First-principles data

crystal  symmetry  case  theory  remark  result
Co2PtNi2  C2/m  -  HSE06  -  density of states within about 0.2 eV of the Fermi energy 0.371 states/eV per atom; spin polarisation near the Fermi level -45.14 %; max. atomic spin moment ms 2.233 Bohr magnetons
tetragonal Cu2 Pt1 (001) surface  I4_1/amd  22.3 Å thick layer  HSE12s  -  density of states within about 0.2 eV of the Fermi energy 0.251 states/eV per atom
BaAl2Sn2  P4/nmm  (100) surface, 10.1 Å film  r²SCAN+SOC  -  density of states within about 0.2 eV of the Fermi energy 0.347 states/eV per atom
2H-vanadium diselenide  P6_3/mmc  atomically thin sheet, 3-layer slab  rVV10  -  density of states within about 0.2 eV of the Fermi energy 0.298 states/eV per atom; spin polarisation near the Fermi level -61.91 %; max. atomic spin moment ms 0.961 Bohr magnetons; MAE (positive for easy axis) -0.155 meV/atom; MAE per unit area of the film (positive for easy axis) -2.253 mJ/m²; orbital magnetic moment of the most magnetic element -0.003 Bohr magnetons
tetragonal Co1 Fe1 Ni2 Pt4  I4/mmm  -  r²SCAN  -  density of states within about 0.2 eV of the Fermi energy 0.872 states/eV per atom; spin polarisation near the Fermi level -57.44 %; max. atomic spin moment ms 3.341 Bohr magnetons
cubic Ce1 Mg1 (110) surface  Pm-3m  8.0 Å thick layer  PBEsol  doubtful  density of states within about 0.2 eV of the Fermi energy 4.835 states/eV per atom; spin polarisation near the Fermi level 77.25 %
tetragonal Nb1 Si1 Y1 (100) surface  I4/mmm  5.9 Å thick layer  r²SCAN  -  density of states within about 0.2 eV of the Fermi energy 1.004 states/eV per atom
trigonal Co1 Cu4 Pt1 (10-10) surface  P-3m1  13.5 Å thick layer  BEEF-vdW  -  density of states within about 0.2 eV of the Fermi energy 0.593 states/eV per atom; spin polarisation near the Fermi level -40.60 %; max. atomic spin moment ms 1.671 Bohr magnetons